Simulation summary

Task: estimate the r2SCAN + spin-orbit coupling result for orthorhombic Sr2H3F in Pmc2_1, no. 26.
Answer: SOC-induced valence-band spin splitting 0.00 meV and SOC-induced conduction-band spin splitting 0.00 meV